Simulation summary

low-density amorphous InGaZnO4 (5.24 g/cm³), metal atom (of those within 4 Å) whose 1s level changes most at an O vacancy (charge +2) by HSE06 ΔSCF on r2SCAN geometries (remark: not checked against measurements; a learned potential made the glass; some sites include a lasting rearrangement of the glass) -> Ga 2p binding energy shift scatter (1σ, 7 sites where the selected atom is Ga) 0.73 eV
aqueous conversion of [NbO(C6H4O2)(OH)2(H2O)]⁻ (distorted octahedral, singlet, ligand bound by 2 phenolic O) to [NbO(C6H4O2)(OH)2]⁻ (square pyramidal, singlet, ligand bound by 2 phenolic O), balanced by liquid water; ligand, in any protonation state: catecholate by ωB97M-V/SMD//B3LYP-D4 with no outer waters (remark: not checked against measurements) -> Gibbs energy change under standard-state conditions at 25 °C 1.6 kJ/mol
an adlayer of SiH on W(110), 1.14 nm² cell by rev-vdW-DF2 -> work function for an areal density of 7.9 adsorbates per nm² 4.48 eV, mean net charge per adsorbate from Bader analysis, coverage 7.9 per nm² -0.17 e, work function for an areal density of 10.5 adsorbates per nm² 4.22 eV, mean net charge per adsorbate from Bader analysis, coverage 10.5 per nm² -0.13 e, work function for an areal density of 12.3 adsorbates per nm² 3.92 eV, mean net charge per adsorbate from Bader analysis, coverage 12.3 per nm² -0.13 e
(010)-oriented monoclinic HfO2 between two (001)-oriented TiN electrodes, Ti atom (bonded to 6 N at 1.90 to 2.33 Å; bonded to the added N; in the electrode's outer plane) at N on O's site (2.1 Å into the monoclinic HfO2(010) from the electrode's outer plane) in a stack by LAK ΔSCF on r2SCAN geometries (remark: atoms' shifts narrowly missed their lab check; one small model of the interface; the stack has a lower, rebuilt form; includes a wider rearrangement of the stack; atoms move off their sites) -> BE(Ti 2p3/2) from the Fermi level after calibration against a single measured line 455.54 eV, Ti 2p core-level shift (CLS) referenced to the mean binding energy within the electrode in the absence of the defect 0.57 eV
gas-phase dissociation GaMe(NEt2)⁺ → Ga(NEt2) + CH3⁺ by ωB97M-V//ωB97X-D3(BJ) (remark: not checked against measurements) -> energy change on dissociation at 0 K 5.16 eV
gas-phase dissociative electron attachment e⁻ + InMe2(NEtMe) → InMe(NEtMe)⁻ + CH3 by PBE0-D3(BJ)//ωB97X-D3(BJ) (remark: not checked against measurements) -> 0 K thermochemical limit for the reaction 1.10 eV
reaction Ru(EtCp)(dmpd)* → Ru(dmpd)* + (EtCp)* on Ru(0001) precovered with 5.0 H per nm², 1.59 nm² cell, dmpd: 2,4-dimethylpentadienyl by harmonic transition-state theory on rev-vdW-DF2 (remark: this method missed its lab check on clean surfaces' barriers; the search may have missed a lower arrangement of the layer; any barrier to entering the layer is left out; DFT didn't follow the whole path; the saddle is mainly another motion than the bond's breaking; may be too fast, as any rise to the separated fragments isn't counted) -> log10 γ (reaction probability per gas-phase collision with the surface, no blocking by the layer, 300 °C) -0.8
alpha-quartz SiO2 in P3221, P on Si's site next to interstitial H, charge 0, atom: O with 1 P at 1.63 Å and 1 Si at 1.64 Å, 1.6 Å from the defect by DFT-r2SCAN -> net Bader charge on O in the ground state -1.56 e, defect-induced change in the Bader charge on oxygen 0.06 e
gas-phase dissociation Co(MeCp)(CO)2 → Co(CO)2 + MeCp by PBE0-D3(BJ)//ωB97X-D3(BJ) (remark: not checked against measurements) -> bond dissociation energy at 0 K 3.34 eV
tetragonal titanium trialuminide in I4/mmm, free-standing (101) nanofilm (thickness 0.44 nm), D022 structure, 5 atomic layers, both faces Al-terminated and cut 0.87 Å above the next Al layer, 300 K, current along [010] by PBEsol on rescaled r2SCAN geometries (remark: not checked against measurements; functionals differ widely on its moments) -> conductance per unit width in the ballistic limit (Fermi energy shifted by -0.2 eV) 3.73 G₀/nm, conductance per unit width in the ballistic limit (Fermi energy shifted by -0.1 eV) 3.66 G₀/nm, conductance per unit width in the ballistic limit (Fermi energy shifted by +0.1 eV) 5.02 G₀/nm, conductance per unit width in the ballistic limit (Fermi energy shifted by +0.2 eV) 4.29 G₀/nm
a-Si3N4 with 4.3 NH2/nm² and 4.3 NH/nm², reaction N-H* + Ru(EtCp)2 → N-Ru(EtCp)* + EtCpH (Ru(EtCp)2 = bis(ethylcyclopentadienyl)ruthenium) at a full inhibitor layer of benzotriazole (bound by benzotriazole + NH2* → C6H4N3* + NH3; 3.4 per nm²), less one molecule per cell,, 1.16 nm² surface unit cell by optB88-vdW//r2SCAN+rVV10 (remark: not checked against measurements; its edge-sharing tetrahedra may be unusually reactive; one patch of a glass that a learned potential made; the slab has a lower form) -> ETS relative to the separated reactants 1.49 eV, ETS − EIS, with the adsorbed state as initial state (IS) 2.87 eV, change in transition-state energy due to the inhibitor (inhibited − uninhibited, most favorable site on each) 0.20 eV, final-state energy with products adsorbed, relative to reactants at infinite separation 0.61 eV, overall energy change of reaction from isolated reactants to isolated products 1.58 eV
amorphous SiOCN with 11% H (modelled as Si40O40N18C10H14), reaction Si-N + H2 → Si-H + H-N of one molecule with one Si-N bond, at one 1.74 Å bond picked for a low transition state, with the attacked Si bonded to 1 O, 1 N and 2 C, and the leaving N to 1 H and 2 Si at angles of 113° and 121° to the bond, at the transition state by r2SCAN+rVV10 (remark: the glass is a bond-switching model; the highest of 2 saddles) -> imaginary frequency (rest of the glass fixed) 1261 cm^-1, separation between the Si under attack and the departing N 1.88 Å, Si(attacked)–H(attacking, from the molecule) distance 1.78 Å, internuclear distance r between the attacking and transferred H atoms of the molecule 1.13 Å, N(leaving)–H(transferred) distance 1.23 Å
Ga-doped polar orthorhombic ZrO2 (Pca2₁) with Ga on 6.25% of cation sites and charge-compensating vacancies on 1.56% of O sites, biaxially strained (0%) (111) film, one Zr30Ga2O63 special quasi-random supercell, monodomain state, direction 1 the long axis and direction 3 the polar axis, with P measured from fluorite by DFT-r2SCAN (remark: not checked against measurements) -> stress-form piezoelectric constant (e33) -1.21 C/m², stress-form piezoelectric constant (e31) -1.59 C/m², stress-form piezoelectric constant (e32) -1.99 C/m², stress-form piezoelectric constant (e15) -0.26 C/m², stress-form piezoelectric constant (e24) 0.99 C/m²
initially bare TiN(100), then modified (N replaced by 2 O: 1.4 per nm²), recoil ejection of TiO from the surface, kick along the outward normal to the group TiO as a whole, which has 4 Ti-N and 1 Ti-O bonds to the surface and whose Ti lies 1.65 Å below the highest atom, 0.71 nm² cell at 0 K, one trajectory after a recoil of 7.51 eV by r2SCAN molecular dynamics -> height gain of the TiO after 12.66 fs 0.590 Å, height gain of the TiO after 23.31 fs 1.02 Å, height gain of the TiO after 39 fs 1.54 Å, height gain of the TiO after 58.65 fs 2.02 Å, height gain of the TiO after 86.72 fs 2.54 Å, height gain of the TiO after 123.21 fs 3.03 Å
interstitial H near the interfaces of Hf0.5Zr0.5O2 on an interfacial SiO2 layer on Si(001), 2.0 Å into the amorphous Hf0.5Zr0.5O2 from interface 3, the second interface of SiO2 with Hf0.5Zr0.5O2, bonded to 1 O at charge +1, bonded to 1 Hf + 1 Zr at charge -1 by HISS (remark: one site in one model; its depth differs with its charge; the same calculation in HSE06 missed its lab check) -> Fermi energy relative to the Si VBM at which charge states +1 and -1 are equally stable 0.62 eV
amorphous In-Ga oxide (In:Ga = 3:1), Ga atom (bonded to 4 O at 1.82 to 1.89 Å), defect-free, quenched sample 3 by LAK on r2SCAN geometries (remark: such values missed their lab check; a learned potential made the glass) -> nuclear quadrupole coupling constant C_Q of ⁷¹Ga 21.0 MHz
H/GaN(0001), reaction CH3(g) + H* → CH4(g) (abstraction by a radical) at a surface Ga atom, H coverage of 3/4 monolayer, surface supercell of 1.05 nm² by r2SCAN+rVV10 -> d(C–H) at the TS (bond formed) 1.79 Å, transition-state interatomic distance of the Ga–H bond broken in the reaction 1.77 Å, lower bound on ν_imag at the transition state 653 cm^-1
AlCl2⁺ + OH⁻ channel in the electron-impact ion-pair dissociation of gas-phase AlCl2(OH) by B2GP-PLYP-D3(BJ)//ωB97X-D3(BJ) (remark: not checked against measurements) -> 0 K thermochemical limit for the reaction 11.47 eV
wurtzite Ga0.75Sc0.25N with Al on 16.7% of the cation sites, stress-free, one quasi-random Ga28Sc12Al8N48 cell, lowest unconstrained path found for polarization reversal in 48 formula units by DFT-PBEsol (remark: not checked against measurements) -> polarization switching barrier 83.8 meV per formula unit
rhombohedral yttrium oxide fluoride, C substitutional on F (CF) by DD-RSH-CAM -> C–Y nearest-neighbour bond length for charge -1 2.40 Å, C off-site displacement, q = -1 0.01 Å, C–Y nearest-neighbour bond length for charge -2 2.27 Å, C off-site displacement, q = -2 0.02 Å, C–Y nearest-neighbour bond length for charge -3 2.21 Å, C off-site displacement, q = -3 0.03 Å
the gas-phase ion-pair formation e⁻ + AgCl(PH3) → AgCl⁻ + PH3⁺ + e⁻ by PBE0-D3(BJ)//ωB97X-D3(BJ) (remark: not checked against measurements) -> 0 K thermochemical limit for the reaction 9.54 eV
amorphous oxide with a metal composition of In:Ga:Zn = 1:2:1, Ga atom (neighbours O at 1.87, 1.94, 2.00, 2.00 and 2.03 Å; nearest metal Ga at 2.95 Å; 1.85 Å from the defect) at an O vacancy (charge +1; the missing O was bonded to 3 Ga; nearest metals Ga at 1.8 Å, Ga at 1.9 Å, Ga at 2.1 Å, Zn at 2.7 Å and Ga at 3.6 Å) by HSE06 on r2SCAN geometries (remark: not checked against measurements; a learned potential made the glass; this method's Ga and In couplings were 30 to 70% too small in two measured radicals; the isotropic part lacks core polarization; this form is never the stable one in HSE06) -> ⁶⁹Ga isotropic HFC constant 52.8 MHz, ⁶⁹Ga principal hyperfine coupling (smallest in magnitude) 40.4 MHz, intermediate-magnitude principal value of the ⁶⁹Ga hyperfine tensor 41.8 MHz, gallium-69 principal hyperfine parameter A of largest magnitude 76.2 MHz
gaseous RuO2F2, name: difluorodioxoruthenium by ωB97X-D3(BJ) -> zero-point vibrational energy (ZPVE) 0.298 eV, lowest vibrational frequency in the harmonic approximation 182 cm^-1, highest normal-mode frequency (harmonic) 1099 cm^-1
Si0.5Ge0.5(100)-(2×1) surface, each dimer atom capped by one F, etch step (*Ge)2GeF2 + F2(g) → (*Ge)GeF3 + *GeF (F2 breaking the Ge-Ge back bond; once the site has reacted with 1 F2), surface unit cell of 1.22 nm² by ωB97M-V//r2SCAN+rVV10 (remark: not checked against measurements; one random arrangement of the alloy) -> reactant adsorption energy before reaction (negative means binding) -0.09 eV, reaction energy from the separated reactants to the product -6.15 eV, energy of reaction at the most stable site found, referenced to the separated reactants -6.24 eV